DFT results

Crystal, Symmetry, System, Functional, Remark, Result
β-Li3TaO4, -, [001] axis strained uniaxially by +2%, r2SCAN, -, strain energy per atom 1.548 meV per atom; applied uniaxial stress (σ > 0 for tension) 3.017 GPa
Mo4CrMn3, P4/mmm, "under biaxial strain of +3% in the (001) plane, other dimensions fixed", MACE-MPA-0 (machine-learned potential), -, strain energy per atom 31.98 meV per atom; mean in-plane normal stress in the tension-positive convention 11.50 GPa
LaY2O4, Cmcm, -0.75% (001) biaxial strain, MACE-MPA-0 (machine-learned potential), -, strain energy per atom 1.127 meV per atom; mean in-plane normal stress in the tension-positive convention -1.580 GPa
CsKIn2F6, R3, "under biaxial strain of +2.4% in the (10-10) plane, other dimensions fixed", CHGNet 0.3.0+D3(BJ) (machine-learned potential), -, strain energy per atom 3.735 meV per atom; mean in-plane normal stress in the tension-positive convention 1.267 GPa
CIF3, Cmc2_1, -1.5% (010) biaxial strain, r2SCAN+D3(BJ), -, strain energy per atom 1.374 meV per atom; mean in-plane normal stress in the tension-positive convention -0.311 GPa
CaNi3Si2, P6/mmm, -2% (10-10) biaxial strain, PET-OMat-S (machine-learned potential), -, strain energy per atom 9.323 meV per atom; mean in-plane normal stress in the tension-positive convention -5.451 GPa
V2OF5, C2, "under biaxial strain of -3.6% in the (001) plane, other dimensions fixed", r2SCAN, "doubtful: the cells may be in different spin or electronic states, so their differences needn't come from the stated change", strain energy per atom 4.795 meV per atom; mean in-plane normal stress in the tension-positive convention -2.828 GPa
Ga4AlN2As3, R3m, -1% (0001) biaxial strain, PET-MAD-S 1.6 (machine-learned potential), -, strain energy per atom 2.158 meV per atom; mean in-plane normal stress in the tension-positive convention -1.971 GPa
Ba2Ir3O8, C2/m, -1.2% (001) biaxial strain, MACE-MPA-0 (machine-learned potential), -, strain energy per atom 1.181 meV per atom; mean in-plane normal stress in the tension-positive convention -1.030 GPa
LuF3, Pm-3m, [001] axis strained uniaxially by -1.2%, PBEsol, -, strain energy per atom 2.528 meV per atom; applied uniaxial stress (σ > 0 for tension) -2.924 GPa
Sn3SeTe2, I4/mmm, "+1.5% uniaxial strain along [001], other dimensions held", r2SCAN, -, strain energy per atom 2.477 meV per atom; applied uniaxial stress (σ > 0 for tension) 1.705 GPa
Cd5Zn2Se3Te4, R3m, +1.12% shear deformation between [1-100] and [11-20], r2SCAN, -, strain energy per atom 0.234 meV per atom; shear stress 0.218 GPa
MoReS4, -, "sheet, +4.5% biaxial strain in its plane", PET-MAD-S 1.6 (machine-learned potential), -, strain energy per atom 55.93 meV per atom; mean in-plane 2D stress (positive = tensile) 6.660 N/m
TaWMo2Co12, P-6m2, -1% (0001) biaxial strain, EAM (force field), -, strain energy per atom 2.750 meV per atom; mean in-plane normal stress in the tension-positive convention -3.710 GPa
Hf2O3, C2/m, "+1.5% strain along the [010] axis, no transverse cell relaxation", PET-OMAD-S (machine-learned potential), -, strain energy per atom 2.512 meV per atom; applied uniaxial stress (σ > 0 for tension) 4.207 GPa
PF3, Ama2, -0.75% (100) biaxial strain, r2SCAN+D3(BJ), -, strain energy per atom 0.614 meV per atom; mean in-plane normal stress in the tension-positive convention -0.192 GPa
C6H7N3O3, P2_1/c, "under biaxial strain of +1.6% in the (001) plane, other dimensions fixed", rVV10, -, strain energy per atom 0.869 meV per atom; mean in-plane normal stress in the tension-positive convention 0.888 GPa
Ni8N, Fm-3m, +1% uniaxial strain along [001], MACE-MPA-0 (machine-learned potential), -, strain energy per atom 0.542 meV per atom; applied uniaxial stress (σ > 0 for tension) 1.694 GPa
51R-SiC, -, [0001] axis strained uniaxially by +1.2%, Tersoff (force field), -, strain energy per atom 2.482 meV per atom; applied uniaxial stress (σ > 0 for tension) 6.528 GPa
B20 CoSi, -, "+2% strain along the [111] axis, no transverse cell relaxation", MACE-MPA-0 (machine-learned potential), -, strain energy per atom 5.504 meV per atom; applied uniaxial stress (σ > 0 for tension) 7.954 GPa
YNiIn, P-62m, +2% biaxial strain in the (10-10) plane, PBEsol, doubtful, strain energy per atom 5.968 meV per atom
A15 V3Ir, -, +2.4% (110) biaxial strain, PBEsol, -, strain energy per atom 20.31 meV per atom; mean in-plane normal stress in the tension-positive convention 10.04 GPa
AlIn2Se3, P1, [010] axis strained uniaxially by +3.6%, r2SCAN+D3(BJ), -, strain energy per atom 7.360 meV per atom; applied uniaxial stress (σ > 0 for tension) 2.354 GPa
AgSbSe, Pnma, "+1.6% strain along the [001] axis, no transverse cell relaxation", r2SCAN, -, strain energy per atom 1.302 meV per atom; applied uniaxial stress (σ > 0 for tension) 0.906 GPa
RhCu2Al4, Cmmm, +1% (001) biaxial strain, PBEsol, doubtful, strain energy per atom 2.253 meV per atom
Ba3V2O8, R-3m, "+2% biaxial strain in the (0001) plane, other dimensions held", r2SCAN, doubtful: two programs disagree under PBEsol, strain energy per atom 5.511 meV per atom
Ca2MgNi4Al3, P-4m2, +0.8% uniaxial strain along [001], PBEsol, -, strain energy per atom 0.272 meV per atom; applied uniaxial stress (σ > 0 for tension) 0.421 GPa
HT-TiPtGe, Pnma, +1.5% shear strain between [001] and [100], MACE-MPA-0 (machine-learned potential), -, strain energy per atom 0.906 meV per atom; shear stress 1.217 GPa
MgHfPtZn, P4_2/mmc, +3.6% (001) biaxial strain, r2SCAN+rVV10, doubtful, strain energy per atom 13.04 meV per atom
BaSrRhH5, Imm2, "+2.4% uniaxial strain along [100], other dimensions held", SevenNet-l3i5 (machine-learned potential), -, strain energy per atom 1.575 meV per atom; applied uniaxial stress (σ > 0 for tension) 1.325 GPa
alpha-NaCoO2, -, [1-100] axis strained uniaxially by -1%, PBEsol, -, strain energy per atom 0.865 meV per atom; applied uniaxial stress (σ > 0 for tension) -2.817 GPa
PbC2O4, C2/c, -0.8% (010) biaxial strain, r2SCAN+rVV10, -, strain energy per atom 0.516 meV per atom; mean in-plane normal stress in the tension-positive convention -0.579 GPa